Computed values

Formula & Case & Functional & Remark & Result \\
\hline
amorphous Si3N4 with 4.3 NH2 and 4.3 NH per nm² & CF3COOH adsorbed, 1.16 nm² cell & r2SCAN+rVV10 & one patch of a glass that a learned potential made; the slab has a lower form & change in the cell's dipole moment on adsorption (positive if its positive end points outward) -0.47 e Å; zero-point correction to the adsorption energy -0.01 eV; harmonic entropy of adsorption (250 °C, 1 bar) -178 J/(mol K) \\
bare W(110) & H2O adsorbed on a full inhibitor layer of bis(dimethylamino)dimethylsilane (bound by SiMe2(NMe2)2 → SiC4H12N* + C2H6N*; 1.3 per nm²), 1.48 nm² cell & r2SCAN+rVV10 & - & change in the cell's dipole moment on adsorption (positive if its positive end points outward) 0.07 e Å; change in work function on adsorption -0.08 eV; zero-point correction to the adsorption energy 0.08 eV; harmonic entropy of adsorption (250 °C, 1 bar) -146 J/(mol K) \\
Co(0001) (clean surface) & (dimethylamino)trimethylsilane adsorbed, 0.84 nm² surface unit cell & r2SCAN+rVV10 & - & change in the cell's dipole moment on adsorption (positive if its positive end points outward) 0.72 e Å; change in work function on adsorption -1.55 eV; zero-point correction to the adsorption energy 0.01 eV; harmonic entropy of adsorption (250 °C, 1 bar) -197 J/(mol K) \\
hydroxylated m-ZrO$_2$($\bar{1}$11) with 4.5 bridging OH/nm² & bis(dimethylamino)dimethylsilane adsorbed, 1.33 nm² surface unit cell & r2SCAN+rVV10 & includes a rearrangement of the surface & change in the cell's dipole moment on adsorption (positive if its positive end points outward) 0.47 e Å; zero-point correction to the adsorption energy 0.13 eV; harmonic entropy of adsorption (250 °C, 1 bar) -247 J/(mol K) \\
(101)-oriented α-cristobalite SiO$_2$ capped with 4.9 Cl atoms per nm² of surface & (dimethylamino)trimethylsilane adsorbed, 1.63 nm² surface unit cell & r2SCAN+rVV10 & - & change in the cell's dipole moment on adsorption (positive if its positive end points outward) 0.04 e Å; zero-point correction to the adsorption energy 0.01 eV; harmonic entropy of adsorption (250 °C, 1 bar) -161 J/(mol K) \\
AlN(0001) slab in which three of every four top aluminum atoms carry NH$_2$ and the fourth carries NH$_3$ & tetrakis(ethylmethylamido)hafnium adsorbed, 1.00 nm² surface unit cell & r2SCAN+rVV10 & crowded by its periodic images; the polar slab has an unscreened field & change in the cell's dipole moment on adsorption (positive if its positive end points outward) -0.08 e Å; zero-point correction to the adsorption energy 0.03 eV; harmonic entropy of adsorption (250 °C, 1 bar) -230 J/(mol K) \\
Cu(111) (clean surface) & 1,3-diisopropylimidazol-2-ylidene adsorbed, 1.48 nm² surface unit cell & r2SCAN+rVV10 & - & change in the cell's dipole moment on adsorption (positive if its positive end points outward) 1.17 e Å; change in work function on adsorption -1.42 eV; zero-point correction to the adsorption energy -0.01 eV; harmonic entropy of adsorption (250 °C, 1 bar) -188 J/(mol K) \\
bare C54-TiSi2(001) & MoF6 adsorbed, 1.57 nm² cell & r2SCAN+rVV10 & a lower, reacted state exists; includes a rearrangement of the surface; the adsorbed molecule has a nearly broken bond; the slab has a lower form & change in the cell's dipole moment on adsorption (positive if its positive end points outward) -0.99 e Å; change in work function on adsorption 1.12 eV; zero-point correction to the adsorption energy 0.02 eV; harmonic entropy of adsorption (250 °C, 1 bar) -190 J/(mol K) \\
amorphous Ta$_2$O$_5$ film surface with an areal OH density of 4.7/nm² & tricarbonyl(cycloheptatriene)molybdenum adsorbed, 1.27 nm² surface unit cell & r2SCAN+rVV10 & one patch of a glass that a learned potential made; the slab has a lower form & change in the cell's dipole moment on adsorption (positive if its positive end points outward) -0.39 e Å; zero-point correction to the adsorption energy 0.05 eV; harmonic entropy of adsorption (250 °C, 1 bar) -208 J/(mol K) \\
amorphous HfO$_2$ film surface with an areal OH density of 6.7/nm² & pentakis(dimethylamido)tantalum adsorbed, 1.19 nm² surface unit cell & r2SCAN+rVV10 & a lower, reacted state exists; one patch of a glass that a learned potential made & change in the cell's dipole moment on adsorption (positive if its positive end points outward) -0.05 e Å; zero-point correction to the adsorption energy 0.05 eV; harmonic entropy of adsorption (250 °C, 1 bar) -236 J/(mol K) \\
Ru(0001) (clean surface) & dicarbonyl(methylcyclopentadienyl)(nitrosyl)molybdenum adsorbed, 1.01 nm² surface unit cell & r2SCAN+rVV10 & - & change in the cell's dipole moment on adsorption (positive if its positive end points outward) 0.61 e Å; change in work function on adsorption -1.12 eV; zero-point correction to the adsorption energy -0.03 eV; harmonic entropy of adsorption (250 °C, 1 bar) -256 J/(mol K) \\
Si$_{0.5}$Ge$_{0.5}$(100)-2×1 surface with one hydrogen atom bonded to each end of every dimer & HfCl4 adsorbed, 1.22 nm² surface unit cell & r2SCAN+rVV10 & one random arrangement of the alloy & change in the cell's dipole moment on adsorption (positive if its positive end points outward) -0.27 e Å; zero-point correction to the adsorption energy 0.01 eV; harmonic entropy of adsorption (250 °C, 1 bar) -160 J/(mol K) \\
O-Mo(NMe2)3* on amorphous Al$_2$O$_3$ (7.2 OH nm⁻²) formed from Mo(NMe2)4 and O-H* by HNMe2 elimination & H2 adsorbed, 1.11 nm² surface unit cell & r2SCAN+rVV10 & its electronic state is in doubt; one patch of a glass that a learned potential made; the precursor's own reaction is doubtful; the slab has a lower form & change in the cell's dipole moment on adsorption (positive if its positive end points outward) 0.06 e Å; zero-point correction to the adsorption energy 0.09 eV; harmonic entropy of adsorption (250 °C, 1 bar) -92 J/(mol K) \\
Si(100)-(2×1), with one H on each dimer atom & HfI4 adsorbed, 1.18 nm² cell & r2SCAN+rVV10 & - & change in the cell's dipole moment on adsorption (positive if its positive end points outward) -0.03 e Å; zero-point correction to the adsorption energy 0.01 eV; harmonic entropy of adsorption (250 °C, 1 bar) -185 J/(mol K) \\